First-principles data

## BiNa2O6Sb in P21/c
DFT-r2SCAN results
formation energy per atom: -1.49 eV per atom

## Li5InTe3 in Pnma
r2SCAN+rVV10 results
formation energy per atom: -0.97 eV per atom

## epsilon-Bi2O3 in Pccn
DFT-HSE06 results
formation energy per atom: -1.11 eV per atom
measured: Bi2O3 (P21/c): formation enthalpy -573.9 kJ/mol

## PbCu2O2 in C2/c
DFT-PBEsol results
formation energy per atom: -0.69 eV per atom

## lead magnesium selenide (Pb2MgSe3) in P-3m1
r2SCAN+rVV10 results
formation energy per atom: -0.89 eV per atom

## Ca7PtGa16Se16S16 in P2
r2SCANh results
formation energy per atom: -1.17 eV per atom

## Ho3O12Sb5 in I-43m
DFT-r2SCAN results
formation energy per atom: -2.44 eV per atom

## ISbZn2 in I-42d
r2SCAN+rVV10 results
formation energy per atom: -0.24 eV per atom

## PbZr3O2 in P63/mmc
DFT-r2SCAN results
formation energy per atom: -1.72 eV per atom

## scandium hafnium carbide (Sc3HfC2) in R-3m
DFT-r2SCAN results
formation energy per atom: -0.65 eV per atom

## tantalum beryllium boride (Ta3BeB5) in Amm2
DFT-r2SCAN results
formation energy per atom: -0.72 eV per atom

## sodium molybdenum oxide (Na3MoO5) in P4/nmm
r2SCAN+U results
formation energy per atom: -1.85 eV per atom

## B2Be2N5P in C2
DFT-r2SCAN results
formation energy per atom: -1.15 eV per atom

## GeNb2O6 in C2/c
DFT-PBEsol results
formation energy per atom: -2.38 eV per atom

## Cu7Ge4Mn4PSe15Sr in P1
DFT-r2SCAN results
formation energy per atom: -0.50 eV per atom

## CaMg2Al6O12 in P-6
DFT-HSE06 results
formation energy per atom: -3.05 eV per atom

## lithium yttrium tin silicide (Li2Y14SnSi15) in Pmm2
DFT-r2SCAN results
formation energy per atom: -0.79 eV per atom

## Sr2CaGa2S5F2 in I-4m2
r2SCAN+rVV10 results
formation energy per atom: -2.10 eV per atom

## BaN8Si5Sn in Pmn21
DFT-HSE06 results
formation energy per atom: -1.05 eV per atom

## MnFeSnSb2(PO4)6 in P1
r2SCAN+U results
formation energy per atom: -2.20 eV per atom

## TiTa3C4 in Pm-3m
DFT-r2SCAN results
formation energy per atom: -0.79 eV per atom

## BeCa16La7O48Sb8 in P1
r2SCANh results
formation energy per atom: -2.79 eV per atom

## AlBePTe in R3m
HSE06+D3 results
formation energy per atom: -0.55 eV per atom

## rhenium manganese boride (Re7MnB16) in P-6m2
DFT-r2SCAN results
formation energy per atom: -0.42 eV per atom